When N at the O position complexed with Ga at the In position (N<sub>O</sub>–Ga<sub>In</sub>) in bixbyite indium oxide (charge +2, spin 1/2, on the In site with 6 O at a mean 2.19 Å, about C1 symmetry, nucleus: In with 6 O at 2.10 to 2.26 Å, 3.15 Å from the atom with the most spin) is calculated with DD-PBE0 on HSE06 geometries, the ¹¹⁵In nuclear quadrupole coupling constant is 193 MHz and the N↑ − N↓ in the atom's Voronoi cell is 0.006 electrons.